DFT results

manganese silicon nitride in P63/mmc / HSE06 hybrid DFT (remark: not the ground state) / net magnetic moment μ: 0.75 μB per atom
potassium hexafluoroosmate(V) in R-3 / r2SCAN meta-GGA / net magnetic moment μ: 0.38 μB per atom
Cr3Au5 in Cmmm, at p = 6 GPa / GGA-PBEsol (remark: not the ground state) / net magnetic moment μ: 1.46 μB per atom
V2Hf2O7 in C2/m / HSE06 hybrid DFT / net magnetic moment μ: 0.36 μB per atom